According to SevenNet-l3i5 (machine-learned potential), ScGaO3 (R32) (-1.2% biaxial strain in the (0001) plane) has an energy difference ΔE with respect to the unstrained lattice of 3.573 meV atom⁻¹ and an average in-plane stress (tensile positive) of -4.368 GPa.

According to PBE, rhombohedral PdCo₃GeSi₃ (R3) has a computed energy gap of 0.00 eV.

At the GW (G0W0 from PBE) level, tetragonal ZrHfO₄ (P4̄m2) (+0.5% biaxial strain in the (110) plane) shows a computed energy gap of 5.82 eV.

At the PBE+D3(BJ) level, trigonal Hf₄S₇Se (P3m1) (-2.25% biaxial strain in the (0001) plane) shows a frequency of the lowest Γ-point optical mode (negative values denote imaginary frequencies) of 60.56 cm^-1.